Calculated properties

The (010) surface of InGeTe3 (P21/m) (6.4 Å film) was studied in WC (remark: doubtful: it includes the strain energy of another functional's geometry), where its surface formation energy equals 0.43 J m-2.
Within HISS, the (110) surface of Ta5Mn4Fe (P4/mmm, #123) (8.6 Å film) (remark: doubtful: it includes the strain energy of another functional's geometry) is found to have a surface formation energy of 2.72 J m-2.